When Be₄TeO₇ in F4̄3m is calculated with HSE06, the calculated minimum direct band gap is 3.513 eV.

When TiPt₂S₃Se₃ in Cm (-0.75% biaxial strain in the (001) plane) is calculated with HSE06+D3(BJ), the calculated minimum direct band gap is 1.280 eV.